{"formula": "GeO2/Ge(110) stack", "case": "interface index 2", "xc": "HSE", "remark": "one small model of the interface; this method missed its lab check", "VBO (VBM of Ge minus VBM of amorphous GeO2) [eV]": 3.41, "conduction band edge offset between Ge and amorphous GeO2 (positive when the Ge edge is lower) [eV]": 1.11}